Calculated properties

DFT (r2SCAN) predicts that tetragonal Ga2GeS [I-42d] has a ρ_calc of 4.59 g cm⁻³, an E_hull (compound itself excluded from the hull) of 11 meV atom⁻¹ and a cohesive energy of 3.51 eV per atom.
DFT (r2SCAN) predicts that orthorhombic cesium cadmium arsenide Cs2Cd6As5 [Imm2] has a ρ_calc of 5.71 g cm⁻³, an E_hull (compound itself excluded from the hull) of 145 meV atom⁻¹, a cohesive energy of 1.95 eV per atom and a density of states at the Fermi level of 0.19 per eV per atom.
DFT (PBEsol) predicts that CaPdGeSi2 [I4mm] has a formation energy per atom of -0.57 eV per atom.
DFT (r2SCAN) predicts that tetragonal magnesium zinc oxide Mg2ZnO3 [I4/mmm] has a conduction-band effective mass of 0.33 m₀.
hybrid DFT (HSE06) gives hexagonal sodium tantalum oxide NaTaO2 [P63/mmc] a calculated Eg^dir of 2.35 eV, a ρ_calc of 9.05 g cm⁻³ and an E_hull (compound itself excluded from the hull) of 18 meV atom⁻¹.
DFT (r2SCAN) gives tetragonal lithium lanthanum oxide LiLaO2 [P4/nmm] a high-frequency dielectric constant of 4.39.
DFT (PBEsol) gives tetragonal Na4AuHg intermetallic [I422] (wavelength: 633, thickness: 10) a chroma in the L*a*b* color space of 9, an α_sol (flat surface) of 22 %, a visible light transmission (VLT) at 10 nm film thickness of 63 %, a spectral bandwidth of optical hyperbolicity of 0.00 eV and a polarised reflectance contrast ΔR at 633 nm of 20 points.
the Bethe-Salpeter equation (on r2SCAN's bands) gives tetragonal ordered Cs0.2Rb0.6Na0.2H [P4/nmm] an Eb^BSE (lowest singlet exciton) of 0.869 eV, an energy of the first bright exciton relative to the lowest singlet exciton of 0.000 meV, an energy difference ΔE between the first non-dark singlet state and the lowest singlet state of 0.000 meV, a total oscillator strength of the lowest bright exciton of 3.12 per nm³, a f_osc (first bright exciton, optimal polarization) of 4.7 per nm³ and a ΔEST of 293.3 meV.
r2SCAN+rVV10 gives PbBrCl [Pnma] a ρ_calc of 6.58 g cm⁻³, an E_hull (compound itself excluded from the hull) of -18 meV atom⁻¹ and a cohesive energy of 3.24 eV per atom.
DFT (r2SCAN) gives cubic lithium palladium hydride LiPdH [P213] a mean atomic volume of 10.0 Å³/atom.
DFT (r2SCAN) gives orthorhombic lanthanum iron nitride La2FeN3 [Immm] a hole effective mass in the heaviest direction of 2.93 m₀, a vertical energy spacing from the valence band edge to the next band below of 0.23 eV, a smallest vertical gap to the next band up among states near the conduction band edge of 0.18 eV and a smallest energy separation to the next band among states near the valence band maximum of 0.13 eV.
r2SCAN, from the optical spectrum gives cubic sodium gold antimonide NaAuSb [F-43m] a conduction-electron plasma energy of 5.40 eV.